Calculated properties

formula  case  method  remark  ionisation energy of occupied level 2, counted from the highest, degenerate levels grouped [eV]  ionisation energy of occupied level 3, counted from the highest, degenerate levels grouped [eV]  ionisation energy of occupied level 4, counted from the highest, degenerate levels grouped [eV]  ionisation energy of occupied level 5, counted from the highest, degenerate levels grouped [eV]  ionisation energy of occupied level 6, counted from the highest, degenerate levels grouped [eV]  ionisation energy of occupied level 7, counted from the highest, degenerate levels grouped [eV]
gaseous GaH2(NiPr2)  name: (diisopropylamido)dihydridogallium  G0W0@ωB97X-D3(BJ)//ωB97X-D3(BJ)  not checked against measurements  10.6  11.0  11.8  12.1  12.6  12.9
gaseous SnBrI  name: bromoiodotin  G0W0@ωB97X-D3(BJ)//ωB97X-D3(BJ)  not checked against measurements  9.7  10.0  11.0  11.7  15.3  21.0
gaseous Ga(SiCl3)Cl2  name: dichloro(trichlorosilyl)gallium  G0W0@ωB97X-D3(BJ)//ωB97X-D3(BJ)  not checked against measurements  11.9  12.2  12.6  13.3  14.2  15.1
gaseous SnClBr  name: bromochlorotin  G0W0@ωB97X-D3(BJ)//ωB97X-D3(BJ)  not checked against measurements  10.8  11.9  12.5  15.8  23.7  24.6